{"compound": "BeZn3", "space_group": "P6_3/mmc, No. 194", "method": "r2SCAN+rVV10", "shear modulus [GPa]": 45, "Young's modulus [GPa]": 117}
{"compound": "Hf3Te2O12", "space_group": "Ia-3d, No. 230", "method": "r2SCAN meta-GGA", "shear modulus [GPa]": 96, "Young's modulus [GPa]": 242}
{"compound": "Sr2AlV2O9", "space_group": "P21/m", "method": "r2SCAN+U", "shear modulus [GPa]": 33, "Young's modulus [GPa]": 81}
{"compound": "Co3RuPd2", "space_group": "R3m, No. 160", "method": "r2SCAN meta-GGA", "shear modulus [GPa]": 76, "Young's modulus [GPa]": 203}